DFT results

| Crystal | Space group | Case | Method | Remark | Result |
|---|---|---|---|---|---|
| non-crystalline In–Ga–Zn oxide with [In]:[Ga]:[Zn] = 10:1:1 | - | O atom (bonded to 4 In; 2.60 Å from the defect) at interstitial H (charge +1; as a hydroxyl; nearest metals In at 2.7 Å, In at 2.7 Å, In at 2.8 Å, In at 2.8 Å and In at 2.9 Å) | DFT-r2SCAN | not checked against measurements; a learned potential made the glass; without the cell's charged background, about 0.2 eV higher per unit of positive charge; with the core hole its sign may differ | initial-state oxygen 1s core-electron binding energy minus its mean value in the film without defects 0.23 eV; O 1s binding energy shift in the initial-state approximation, relative to the same atom without the defect 0.08 eV |
| AlFI(ads) on Al3Ta(110) with Al termination | - | - | r2SCAN+rVV10//rev-vdW-DF2 | the same calculation in rev-vdW-DF2 missed its lab check | E_form using solid Al and HF, HI and H2 gases as references -3.63 eV |
| zinc-blende InP | F-43m | Co on In's site, with the pure elements as reservoirs | DFT-HSE06 | a hybrid suits this metal reservoir poorly; not checked against measurements | formation energy ΔEf with the Fermi level at the center of the bandgap 0.51 eV; stable charge state q at midgap EF -1 e; defect formation energy of the 0 charge state for EF at the valence band edge 1.07 eV; defect formation energy of the -1 charge state for EF at the valence band edge 1.22 eV |
| Mo5Si3 | I4/mcm | 0.2 at.% excess Mo | PBEsol + transition-state theory with r2SCAN vibrations | the same calculation in r2SCAN missed its lab check on diffusion in compounds; a lower path may exist | Ea(Mo, ∥ c, 300 °C) for net transport, non-tracer 3.71 eV; log10 D_Mo (cm²/s) at 100 °C, ∥ c, net transport, not tracer -50.2; log10 D_Mo (cm²/s) at 300 °C, ∥ c, net transport, not tracer -32.7; log10 D_Mo (cm²/s) at 400 °C, ∥ c, net transport, not tracer -27.9 |
| Mo(110) with 8.0×10¹⁴ F/cm² on its terrace | - | etch step *MoOF + *F → MoOF2(g) (the Mo is an adatom, and takes F from the terrace), surface unit cell of 1.12 nm² | RPBE//r2SCAN+rVV10 | not checked against measurements; a lower path may exist; other bonds change too | barrier height 0.75 eV; Ea,rev (from the adsorbed products) 0.43 eV |
| (2,4-dimethylpentadienyl)(ethylcyclopentadienyl)ruthenium adsorbed on dried amorphous SiO2, with strained, exposed Si and 1.4 free OH per nm² | - | coverage 0.69 per nm², intact | r2SCAN+rVV10 | one small patch, and a learned potential made the glass; the surface is metastable, as it has a lower form | d_min(C_ads-Si_surf) 1.96 Å; largest Ru-C bond length change upon adsorption 0.164 Å; largest C-H bond length change upon adsorption 0.068 Å; largest Δd(C-C) on adsorption 0.036 Å |
| pristine Co(0001) | - | tricarbonyl(trimethylenemethane)ruthenium adsorbed on a full inhibitor layer of ethanol (bound by EtOH → C2H5O* + ½ H2; 5.4 per nm²), 1.47 nm² surface unit cell | optB88-vdW//r2SCAN+rVV10 | not checked against measurements | ΔE_ads for the molecularly adsorbed state (negative = stable) -0.48 eV |
| Zn-Zr co-doped wurtzite AlN with 16.7% Zn and 16.7% Zr on the cation sites | - | (0001) growth plane, -2% biaxial strain, disorder represented by a single quasi-random Al32Zn8Zr8N48 supercell | r2SCAN+rVV10 | - | Q_Bader(Al), mean 2.50 e; Q_Bader(Zn), mean 1.08 e; Q_Bader(Zr), mean 2.28 e; Q_Bader(N), mean -2.23 e |